| Formula | Space group | Functional | Remark | Highest optical phonon frequency at Γ [cm^-1] |
|---|---|---|---|---|
| F6 Sc1 W1 | Fm-3m | PBEsol | without LO-TO splitting | 590 |
| ScZn2 | P6/mmm | PBEsol | without LO-TO splitting | 226 |
| Hf1 Pt3 S8 | P-3m1 | r2SCAN+rVV10 | without LO-TO splitting | 344 |
| Au1 P1 Sr2 | Fm-3m | PBEsol | without LO-TO splitting | 156 |